First-principles data

Within HISS, the (10-10) surface plane of Pt-Ni-Al compound PtNi$_{2}$Al$_{3}$ in #164 (7.2 Å thick film) is found to have a calculated band gap of 0.00 eV. BaSiGe in #198 was studied in LAK, where its calculated band gap equals 0.43 eV. Within HSE06, Mg2ZnCdTe4 in I-4 is found to have a calculated band gap of 2.52 eV. Within HSE12, the (110) surface of rock-salt GaN in Fm-3m (13.4 Å film) is found to have a calculated band gap of 1.36 eV. Measurements on bulk GaN (wurtzite, P63mc) find a band gap of 3.39 eV (298 K). The (11-20) surface of Y2CS in P63/mmc (5.5 Å film) was studied in r²SCAN, where its calculated band gap equals 0.44 eV. The (001) surface plane of Mg-In-Al compound Mg$_{5}$In$_{6}$Al in #71 (20.4 Å thick film) was studied in PBEsol, where its calculated band gap equals 0.00 eV. Pb2GeTe3 in C2/m was studied in HSE06, where its calculated band gap equals 0.81 eV. Within PBEsol, the (11-20) surface of LiMnIrO6 in P312 (7.5 Å film) is found to have a calculated band gap of 0.00 eV. A (100) film of Ti2PtNi2 (about 10 Å thick (on the ordered crystal's own axes)) was studied in HSE06, where its calculated band gap equals 0.00 eV. The (100) surface plane of calcium rhodium germanide CaRh$_{2}$Ge$_{2}$ in #139 (4.1 Å thick film) was studied in LDA, where its calculated band gap equals 0.00 eV. The (100) surface plane of hafnium iron nickel silicide HfFeNiSi$_{2}$ in #119 (3.7 Å thick film) was studied in HISS (remark: doubtful), where its calculated band gap equals 0.28 eV. Within HSE06, AgPS in #62 is found to have a calculated band gap of 0.86 eV. Within HISS, the (110) surface of Sr3YZn4 in P4/mmm (13.2 Å film) is found to have a calculated band gap of 0.00 eV. the titanium hafnium niobium oxide TiHf$_{2}$NbO$_{8}$ in #65 was studied in r²SCAN, where its calculated band gap equals 0.27 eV. Within r2SCAN+SOC, the La-Ag-Zn-Al compound La$_{4}$AgZn$_{2}$Al in #12 is found to have a calculated band gap of 0.00 eV. A (001) thin film of La-Cu-In compound LaCuIn$_{2}$ (roughly 11 angstroms thick, using the ordered phase's crystallographic axes, outermost indium atoms replaced by gallium) was studied in HSE06, where its calculated band gap equals 0.00 eV.